1. AgCuTi (P4/nmm): r2SCAN EFG tensor eigenvalue Vzz for Ti 0.94 ×10²¹ V/m², Ti quadrupolar asymmetry parameter ηQ 0.00, Ti NQCC (absolute value) 5.63 MHz, highest NQR transition frequency for Ti 1.21 MHz, EFG tensor eigenvalue Vzz for Cu -2.91 ×10²¹ V/m², Cu quadrupolar asymmetry parameter ηQ 0.00
2. NbTaSnO₆ (P-31c): r2SCAN EFG tensor eigenvalue Vzz for Sn -1.90 ×10²¹ V/m², Sn quadrupolar asymmetry parameter ηQ 0.00, EFG tensor eigenvalue Vzz for Ta 4.07 ×10²¹ V/m², Ta quadrupolar asymmetry parameter ηQ 0.00, Ta NQCC (absolute value) 312 MHz, highest NQR transition frequency for Ta 66.9 MHz
3. Y5Sn3P (P63/mcm): r2SCAN EFG tensor eigenvalue Vzz for Sn 11.3 ×10²¹ V/m², Sn quadrupolar asymmetry parameter ηQ 0.04, EFG tensor eigenvalue Vzz for P -1.30 ×10²¹ V/m², P quadrupolar asymmetry parameter ηQ 0.00
4. SnLaTlCl₆ (P-31c): r²SCAN+rVV10 EFG tensor eigenvalue Vzz for Sn 1.47 ×10²¹ V/m², Sn quadrupolar asymmetry parameter ηQ 0.00, EFG tensor eigenvalue Vzz for Cl -4.57 ×10²¹ V/m², Cl quadrupolar asymmetry parameter ηQ 0.97, Cl NQCC (absolute value) 9.04 MHz, highest NQR transition frequency for Cl 5.18 MHz